r2SCAN+rVV10 run on KCu2InCl6 (R-3) finished: principal component of the electric field gradient at the potassium site = -0.49 ×10²¹ V/m², K-site field-gradient asymmetry parameter = 0.00, absolute value of the nuclear quadrupole coupling constant of potassium = 0.708 MHz, max. NQR freq. (K) = 0.354 MHz, principal component of the electric field gradient at the copper site = 10.4 ×10²¹ V/m², Cu-site field-gradient asymmetry parameter = 0.00
r2SCAN+rVV10 run on Ta2MoTe6 (C2/m) finished: principal component of the electric field gradient at the tantalum site = -16.9 ×10²¹ V/m², Ta-site field-gradient asymmetry parameter = 0.47, absolute value of the nuclear quadrupole coupling constant of tantalum = 1292 MHz, max. NQR freq. (Ta) = 271 MHz, principal component of the electric field gradient at the molybdenum site = -9.93 ×10²¹ V/m², Mo-site field-gradient asymmetry parameter = 0.52
r2SCAN+U+rVV10 run on monoclinic NaTlFe2I8 (C2/m, no. 12) finished: principal component of the electric field gradient at the iron site = -2.01 ×10²¹ V/m², Fe-site field-gradient asymmetry parameter = 0.19
r2SCAN run on monoclinic Cs2HfMo3O12 (C2/c, no. 15) finished: principal component of the electric field gradient at the cesium site = 3.84 ×10²¹ V/m², Cs-site field-gradient asymmetry parameter = 0.64, absolute value of the nuclear quadrupole coupling constant of cesium = 0.319 MHz, max. NQR freq. (Cs) = 0.065 MHz, principal component of the electric field gradient at the hafnium site = 7.92 ×10²¹ V/m², Hf-site field-gradient asymmetry parameter = 0.93
r2SCAN+rVV10 run on trigonal RbSrBiCl6 (P-31c, no. 163) finished: principal component of the electric field gradient at the chlorine site = 8.51 ×10²¹ V/m², Cl-site field-gradient asymmetry parameter = 0.34, absolute value of the nuclear quadrupole coupling constant of chlorine = 16.8 MHz, max. NQR freq. (Cl) = 8.56 MHz
r2SCAN+rVV10 run on trigonal SrPa2Se6 (P-31m, no. 162) finished: principal component of the electric field gradient at the strontium site = 1.01 ×10²¹ V/m², Sr-site field-gradient asymmetry parameter = 0.00, absolute value of the nuclear quadrupole coupling constant of strontium = 7.44 MHz, max. NQR freq. (Sr) = 1.24 MHz, principal component of the electric field gradient at the protactinium site = 3.97 ×10²¹ V/m², Pa-site field-gradient asymmetry parameter = 0.00
r2SCAN+U run on rhombohedral BaPuO2 (R-3m, no. 166) finished: principal component of the electric field gradient at the barium site = -11.8 ×10²¹ V/m², Ba-site field-gradient asymmetry parameter = 0.03, absolute value of the nuclear quadrupole coupling constant of barium = 67.5 MHz, max. NQR freq. (Ba) = 33.8 MHz, principal component of the electric field gradient at the oxygen site = 0.27 ×10²¹ V/m², O-site field-gradient asymmetry parameter = 0.87
r2SCAN+U run on trigonal TlCdMoF6 (P-31c, no. 163) finished: principal component of the electric field gradient at the thallium site = -3.47 ×10²¹ V/m², Tl-site field-gradient asymmetry parameter = 0.00, principal component of the electric field gradient at the cadmium site = 5.96 ×10²¹ V/m², Cd-site field-gradient asymmetry parameter = 0.00, principal component of the electric field gradient at the molybdenum site = 1.92 ×10²¹ V/m², Mo-site field-gradient asymmetry parameter = 0.00
r2SCAN run on cubic NbNi4Cu (F-43m, no. 216) finished: principal component of the electric field gradient at the niobium site = 0.00 ×10²¹ V/m², principal component of the electric field gradient at the nickel site = -3.63 ×10²¹ V/m², Ni-site field-gradient asymmetry parameter = 0.00, absolute value of the nuclear quadrupole coupling constant of nickel = 14.2 MHz, max. NQR freq. (Ni) = 7.12 MHz, principal component of the electric field gradient at the copper site = 0.00 ×10²¹ V/m²
r2SCAN+rVV10 run on orthorhombic SrLaCuTeSe2 (Cmcm, no. 63) finished: principal component of the electric field gradient at the strontium site = -3.60 ×10²¹ V/m², Sr-site field-gradient asymmetry parameter = 0.12, absolute value of the nuclear quadrupole coupling constant of strontium = 26.6 MHz, max. NQR freq. (Sr) = 4.42 MHz, principal component of the electric field gradient at the lanthanum site = 4.35 ×10²¹ V/m², La-site field-gradient asymmetry parameter = 0.40
r2SCAN+rVV10 run on trigonal KSrInCl6 (P-31c, no. 163) finished: principal component of the electric field gradient at the chlorine site = 10.7 ×10²¹ V/m², Cl-site field-gradient asymmetry parameter = 0.37, absolute value of the nuclear quadrupole coupling constant of chlorine = 21.1 MHz, max. NQR freq. (Cl) = 10.8 MHz
r2SCAN run on tetragonal Hf2Fe5SiB2 (P4/mbm, no. 127) finished: principal component of the electric field gradient at the boron site = -0.14 ×10²¹ V/m², B-site field-gradient asymmetry parameter = 0.47, absolute value of the nuclear quadrupole coupling constant of boron = 0.141 MHz, max. NQR freq. (B) = 0.073 MHz
r2SCAN run on monoclinic RbMgCdF6 (C2/m, no. 12) finished: principal component of the electric field gradient at the rubidium site = -1.71 ×10²¹ V/m², Rb-site field-gradient asymmetry parameter = 0.31, absolute value of the nuclear quadrupole coupling constant of rubidium = 5.52 MHz, max. NQR freq. (Rb) = 2.80 MHz, principal component of the electric field gradient at the magnesium site = 2.59 ×10²¹ V/m², Mg-site field-gradient asymmetry parameter = 0.47
r2SCAN+U run on tetragonal Fe2RhO6 (P42/mnm, no. 136) finished: principal component of the electric field gradient at the iron site = 2.31 ×10²¹ V/m², Fe-site field-gradient asymmetry parameter = 0.88, principal component of the electric field gradient at the rhodium site = -5.97 ×10²¹ V/m², Rh-site field-gradient asymmetry parameter = 0.29
r2SCAN+rVV10 run on monoclinic Rb2LaCeTe4 (P2/m, no. 10) finished: principal component of the electric field gradient at the lanthanum site = 2.07 ×10²¹ V/m², La-site field-gradient asymmetry parameter = 0.13, absolute value of the nuclear quadrupole coupling constant of lanthanum = 10.3 MHz, max. NQR freq. (La) = 2.21 MHz
r2SCAN run on Sc6Mg5Al (Cmmm) finished: principal component of the electric field gradient at the aluminum site = 0.20 ×10²¹ V/m², Al-site field-gradient asymmetry parameter = 0.29, absolute value of the nuclear quadrupole coupling constant of aluminum = 0.718 MHz, max. NQR freq. (Al) = 0.212 MHz
r2SCAN+rVV10 run on rhombohedral NaAcTe2 (R-3m, no. 166) finished: principal component of the electric field gradient at the sodium site = 0.062 ×10²¹ V/m², Na-site field-gradient asymmetry parameter = 0.00, absolute value of the nuclear quadrupole coupling constant of sodium = 0.156 MHz, max. NQR freq. (Na) = 0.078 MHz, principal component of the electric field gradient at the actinium site = 3.47 ×10²¹ V/m², Ac-site field-gradient asymmetry parameter = 0.00
r2SCAN run on Zr6FeZn (I4/mmm) finished: principal component of the electric field gradient at the iron site = -1.43 ×10²¹ V/m², Fe-site field-gradient asymmetry parameter = 0.00, principal component of the electric field gradient at the zinc site = -1.38 ×10²¹ V/m², Zn-site field-gradient asymmetry parameter = 0.00, absolute value of the nuclear quadrupole coupling constant of zinc = 4.06 MHz, max. NQR freq. (Zn) = 1.22 MHz
r2SCAN run on monoclinic Zr3Fe2Si4 (C2/m, no. 12) finished: principal component of the electric field gradient at the iron site = 4.14 ×10²¹ V/m², Fe-site field-gradient asymmetry parameter = 0.28
r2SCAN run on monoclinic Y4RuAl (C2/c, no. 15) finished: principal component of the electric field gradient at the ruthenium site = -13.9 ×10²¹ V/m², Ru-site field-gradient asymmetry parameter = 0.23, absolute value of the nuclear quadrupole coupling constant of ruthenium = 154 MHz, max. NQR freq. (Ru) = 45.9 MHz, principal component of the electric field gradient at the aluminum site = 2.33 ×10²¹ V/m², Al-site field-gradient asymmetry parameter = 0.32
r2SCAN+U run on triclinic MgNb4VO12 (P1, no. 1) finished: principal component of the electric field gradient at the magnesium site = -1.20 ×10²¹ V/m², Mg-site field-gradient asymmetry parameter = 0.61, absolute value of the nuclear quadrupole coupling constant of magnesium = 5.75 MHz, max. NQR freq. (Mg) = 1.62 MHz, principal component of the electric field gradient at the vanadium site = -2.70 ×10²¹ V/m², V-site field-gradient asymmetry parameter = 0.53
r2SCAN run on tetragonal K2CaTa2O7 (I4/mmm, no. 139) finished: principal component of the electric field gradient at the potassium site = 0.37 ×10²¹ V/m², K-site field-gradient asymmetry parameter = 0.00, absolute value of the nuclear quadrupole coupling constant of potassium = 0.543 MHz, max. NQR freq. (K) = 0.272 MHz, principal component of the electric field gradient at the calcium site = 0.35 ×10²¹ V/m², Ca-site field-gradient asymmetry parameter = 0.00
r2SCAN+rVV10 run on tetragonal Cs2CaCdBi2 (P-4m2, no. 115) finished: principal component of the electric field gradient at the cesium site = -2.18 ×10²¹ V/m², Cs-site field-gradient asymmetry parameter = 0.19, absolute value of the nuclear quadrupole coupling constant of cesium = 0.181 MHz, max. NQR freq. (Cs) = 0.039 MHz, principal component of the electric field gradient at the calcium site = 0.26 ×10²¹ V/m², Ca-site field-gradient asymmetry parameter = 0.00
r2SCAN run on cubic Y4Pd12Cu (Im-3m, no. 229) finished: principal component of the electric field gradient at the yttrium site = 0.55 ×10²¹ V/m², Y-site field-gradient asymmetry parameter = 0.00, principal component of the electric field gradient at the copper site = 0.00 ×10²¹ V/m²
r2SCAN+U run on Ag2NiNpO6 (R-3) finished: principal component of the electric field gradient at the oxygen site = -3.17 ×10²¹ V/m², O-site field-gradient asymmetry parameter = 0.89, absolute value of the nuclear quadrupole coupling constant of oxygen = 1.96 MHz, max. NQR freq. (O) = 0.528 MHz
r2SCAN run on ScPdPtCu (I-4m2) finished: principal component of the electric field gradient at the scandium site = -1.96 ×10²¹ V/m², Sc-site field-gradient asymmetry parameter = 0.00, absolute value of the nuclear quadrupole coupling constant of scandium = 10.4 MHz, max. NQR freq. (Sc) = 2.23 MHz, principal component of the electric field gradient at the palladium site = 10.8 ×10²¹ V/m², Pd-site field-gradient asymmetry parameter = 0.00
r2SCAN+rVV10 run on BaSrGaGeN (P21/m) finished: principal component of the electric field gradient at the germanium site = 3.62 ×10²¹ V/m², Ge-site field-gradient asymmetry parameter = 0.80, absolute value of the nuclear quadrupole coupling constant of germanium = 17.1 MHz, max. NQR freq. (Ge) = 2.70 MHz, principal component of the electric field gradient at the nitrogen site = -2.38 ×10²¹ V/m², N-site field-gradient asymmetry parameter = 0.68
r2SCAN run on tetragonal Mn2CoGaC (P4/mmm, no. 123) finished: principal component of the electric field gradient at the manganese site = -9.71 ×10²¹ V/m², Mn-site field-gradient asymmetry parameter = 0.22, absolute value of the nuclear quadrupole coupling constant of manganese = 77.5 MHz, max. NQR freq. (Mn) = 23.0 MHz, principal component of the electric field gradient at the cobalt site = -9.40 ×10²¹ V/m², Co-site field-gradient asymmetry parameter = 0.00
r2SCAN+rVV10 run on NaMnBi (P4/nmm) finished: principal component of the electric field gradient at the sodium site = -0.048 ×10²¹ V/m², Na-site field-gradient asymmetry parameter = 0.00, absolute value of the nuclear quadrupole coupling constant of sodium = 0.120 MHz, max. NQR freq. (Na) = 0.060 MHz, principal component of the electric field gradient at the manganese site = 0.68 ×10²¹ V/m², Mn-site field-gradient asymmetry parameter = 0.00
r2SCAN run on Mn4Co3Ni (P4/mmm) finished: principal component of the electric field gradient at the nickel site = -1.76 ×10²¹ V/m², Ni-site field-gradient asymmetry parameter = 0.00, absolute value of the nuclear quadrupole coupling constant of nickel = 6.89 MHz, max. NQR freq. (Ni) = 3.44 MHz
r2SCAN run on tetragonal LaMgCuGa2 (I-4m2, no. 119) finished: principal component of the electric field gradient at the gallium site = 2.46 ×10²¹ V/m², Ga-site field-gradient asymmetry parameter = 1, absolute value of the nuclear quadrupole coupling constant of gallium = 10.2 MHz, max. NQR freq. (Ga) = 5.86 MHz
r2SCAN run on tetragonal Sr2ZrF8 (I-42m, no. 121) finished: principal component of the electric field gradient at the strontium site = 4.43 ×10²¹ V/m², Sr-site field-gradient asymmetry parameter = 0.03, absolute value of the nuclear quadrupole coupling constant of strontium = 32.7 MHz, max. NQR freq. (Sr) = 5.45 MHz, principal component of the electric field gradient at the zirconium site = 8.79 ×10²¹ V/m², Zr-site field-gradient asymmetry parameter = 0.00